- rhombohedral germanium telluride (112̄0)/scandium tantalate (110): r2SCAN+rVV10 work of separation 0.48 J/m², shortest distance across 1.87 Å, interface dipole 0.71 eV
- Imma NiFe2O4(100) [spinel (110)] on F-43m TiNiSn(110): r2SCAN+rVV10 with HSE06 band edges valence offset (film less substrate) -1.07 eV, conduction offset (film less substrate) 0.85 eV